Simulation summary

Formula; Space group; Case; Functional; Result
Ba2HfZrP4; P4mm; -; GGA-PBEsol; "lattice constant a 4.861 Å; lattice constant c 9.326 Å; density 5.035 g/cm³; mean distance to the nearest neighbour 2.622 Å; shortest distance from Zr to its first shell of neighbours 2.404 Å; longest distance from Zr to its first shell of neighbours 2.562 Å"
PdCoSbAs; Pmm2, No. 25; (001)-plane biaxial strain: +2.4%; r²SCAN; "lattice constant a 3.862 Å; lattice constant b 5.494 Å; lattice constant c 6.535 Å; density 8.671 g/cm³; mean distance to the nearest neighbour 2.506 Å; shortest distance from Pd to its first shell of neighbours 2.644 Å"
NbTa2N3; Imm2, No. 44; uniaxial strain ε = -0.75% along [010]; GGA-PBEsol; "lattice constant a 2.933 Å; lattice constant b 17.08 Å; lattice constant c 5.079 Å; density 12.97 g/cm³; mean distance to the nearest neighbour 2.208 Å; shortest distance from N to its first shell of neighbours 2.201 Å"
Pd2GeSi; Pmn2_1, No. 31; -; GGA-PBEsol; "lattice constant a 3.434 Å; lattice constant b 5.730 Å; lattice constant c 6.171 Å; density 8.576 g/cm³; mean distance to the nearest neighbour 2.466 Å; shortest distance from Si to its first shell of neighbours 2.425 Å"